Task: estimate the DFT (LDA) result for LiAu₄ (I4/mmm, no. 139) (on the lattice of Au4Cu).
Answer: N(E) within ~0.2 eV of E_F 0.314 states/eV per atom

Q: What does MVS give for Ti2SiN (R3m)?
A: The N(E) within ~0.2 eV of E_F is 0.287 states/eV per atom and the avg. Fermi velocity v_F is 5.834 10⁵ m/s.

Task: estimate the DFT-r2SCAN result for K2BiRuO6 (Fm-3m) (remark: doubtful).
Answer: N(E) within ~0.2 eV of E_F 0.515 states/eV per atom and maximum spin magnetic moment on a single atom 0.800 μB

Task: estimate the DFT (LDA) result for BaPdZn2 (R-3m) (+1.2% biaxial strain in the (0001) plane).
Answer: N(E) within ~0.2 eV of E_F 0.589 states/eV per atom, avg. Fermi velocity v_F 5.019 10⁵ m/s, elastic strain energy 3.129 meV/atom and ⟨σ_∥⟩ (tension positive) 1.909 GPa

Task: estimate the DFT-HSE06 result for Lu₂SbTe (P4/mmm, no. 123).
Answer: N(E) within ~0.2 eV of E_F 0.267 states/eV per atom and avg. Fermi velocity v_F 9.600 10⁵ m/s

Q: What does DFT-r2SCAN give for Pd2CuAl3 (P-3m1)?
A: The N(E) within ~0.2 eV of E_F is 0.205 states/eV per atom.

Q: What does MS-PBEl give for SnLaZn (I4/mmm, no. 139) (on the lattice of MgLaSn) (remark: doubtful: the average over energy may be far from the value at the Fermi level itself, and can even change the other way)?
A: The N(E) within ~0.2 eV of E_F is 0.409 states/eV per atom.

Task: estimate the DFT-HSE06 result for Au₂Ni (I4/mmm, no. 139).
Answer: N(E) within ~0.2 eV of E_F 0.353 states/eV per atom and avg. Fermi velocity v_F 7.650 10⁵ m/s

Task: estimate the DFT-r2SCAN result for PbNi₂Sc (Fm3̄m, no. 225).
Answer: N(E) within ~0.2 eV of E_F 0.587 states/eV per atom and avg. Fermi velocity v_F 4.183 10⁵ m/s

Q: What does rMGGAC give for Ir4NiSi2 (R-3m) (+4.5% biaxial strain in the (0001) plane, other dimensions held)?
A: The N(E) within ~0.2 eV of E_F is 0.611 states/eV per atom.

Q: What does r2SCAN+SOC give for CuPt (Pm3̄m, no. 221)?
A: The N(E) within ~0.2 eV of E_F is 1.095 states/eV per atom.

Task: estimate the mBEEF result for RhAu₂Sc₃ (P4/mmm, no. 123).
Answer: N(E) within ~0.2 eV of E_F 0.629 states/eV per atom

Q: What does r2SCAN+SOC give for GaZn₂Zr (I4/mmm, no. 139) (on the lattice of ZrAu2Ga)?
A: The N(E) within ~0.2 eV of E_F is 0.516 states/eV per atom and the avg. Fermi velocity v_F is 5.255 10⁵ m/s.

Q: What does HISS+SOC give for LuBaTe₂ (R3̄m, no. 166) (on the lattice of BaLaTe2)?
A: The N(E) within ~0.2 eV of E_F is 0.476 states/eV per atom and the avg. Fermi velocity v_F is 5.436 10⁵ m/s.

Task: estimate the r2SCAN+SOC result for PtNb₂Ta₂ (Cm, no. 8) (+3.6% uniaxial strain along [010]).
Answer: N(E) within ~0.2 eV of E_F 0.757 states/eV per atom

Task: estimate the vdW-DF-cx result for SnZnPbS₃ (P3m1, no. 156).
Answer: N(E) within ~0.2 eV of E_F 0.043 states/eV per atom

Task: estimate the DFT-PBEsol result for Ti₆N₂O (P3̄1m, no. 162).
Answer: N(E) within ~0.2 eV of E_F 0.922 states/eV per atom, C11 387.4 GPa, C12 77.94 GPa, C13 94.03 GPa, C33 395.0 GPa and C44 22.01 GPa

Task: estimate the DFT (LDA) result for Sc2AsTe (P63/mmc).
Answer: N(E) within ~0.2 eV of E_F 0.549 states/eV per atom

Q: What does DFT-PBEsol give for SnSb (R3m, no. 160) (on the lattice of BiSb)?
A: The N(E) within ~0.2 eV of E_F is 0.542 states/eV per atom and the avg. Fermi velocity v_F is 10.97 10⁵ m/s.

Q: What does HSE06+D3(BJ) give for MnLaAs (P4/nmm, no. 129)?
A: The N(E) within ~0.2 eV of E_F is 0.438 states/eV per atom, the spin polarisation near the Fermi level is 7.66 % and the maximum spin magnetic moment on a single atom is 4.157 μB.

Q: What does WC give for Sn₂GeSi₅ (P3m1, no. 156) (-1.6% biaxial strain in the (0001) plane) (remark: doubtful: the average over energy may be far from the value at the Fermi level itself, and can even change the other way)?
A: The N(E) within ~0.2 eV of E_F is 0.110 states/eV per atom.

Q: What does DFT (LDA) give for TiMoS2Te2 (P-6m2)?
A: The N(E) within ~0.2 eV of E_F is 0.807 states/eV per atom and the maximum spin magnetic moment on a single atom is 0.001 μB.

Q: What does DFT-PBEsol give for GaCuHf₄ (I422, no. 97) (on the lattice of Ta4CuGa)?
A: The N(E) within ~0.2 eV of E_F is 1.031 states/eV per atom.

Q: What does PBEsol+SOC give for ZnSrBaSi (R3m, no. 160)?
A: The N(E) within ~0.2 eV of E_F is 0.526 states/eV per atom and the avg. Fermi velocity v_F is 2.619 10⁵ m/s.